Crystal & Symmetry & System & Functional & Remark & Result \\
\hline
orthorhombic NiPtCuAl & Pmmm & in the unit cell of AgPtCuAl & DFT-r2SCAN & - & D(E) averaged from about 0.2 eV below to about 0.2 eV above E$_F$ 0.295 states/eV per atom; ⟨v$_F$⟩ 4.359 10⁵ m/s; largest on-site spin moment 0.000 μB \\
MgP4O8 & P-1 & - & DFT-PBEsol & doubtful: two programs disagree under PBEsol & conduction-band effective mass 4.18 mₑ \\